Simulation summary

With r²SCAN + spin-orbit coupling, we obtain for hole carriers in indium selenide (In₂Se₅) [Cc, no. 9] a peak thermoelectric power factor per relaxation time at room temperature of 7.4 ×10¹⁰ W/(m K² s), a peak thermoelectric power factor per relaxation time at 600 K of 14 ×10¹⁰ W/(m K² s) and a peak thermoelectric power factor per relaxation time at 900 K of 18 ×10¹⁰ W/(m K² s).
With HSE06 + spin-orbit coupling, we obtain for electrons as charge carriers in Na₄SiO₄ [P1̄, no. 2] a peak thermoelectric power factor per relaxation time at room temperature of 2.9 ×10¹⁰ W/(m K² s), a peak thermoelectric power factor per relaxation time at 600 K of 8.0 ×10¹⁰ W/(m K² s) and a peak thermoelectric power factor per relaxation time at 900 K of 14 ×10¹⁰ W/(m K² s).